| compound | space group | system | method | remark | effective mass of electrons [m_e] |
|---|---|---|---|---|---|
| PbCdF4 | P4/mmm | +3% uniaxial strain along [110] | GLLB-SC | - | 0.61 |
| orthorhombic Ta₂NbSbO₁₀ | Pmm2, orthorhombic | - | r²SCAN | - | 0.58 |
| rhombohedral La₂FeAlO₆ | R3̄, rhombohedral | - | GGA-PBE | doubtful | 1.89 |
| 1T-HfS₂ | - | [11̄00] axis strained by +2%, remaining dimensions unchanged | PBE+D3(BJ) | doubtful | 0.57 |